HgZn2Cd2STe4 (space group P1, #1), P1 order with 67% unlike pairs
functional: DFT-PBEsol
total energy with respect to the C2-ordered phase: -0.685 meV atom⁻¹

Mg2Cd2TeSe3 (space group Fmm2, #42)
functional: PET-OMAD-S (machine-learned potential)
total energy with respect to the C2-ordered phase: 0.324 meV atom⁻¹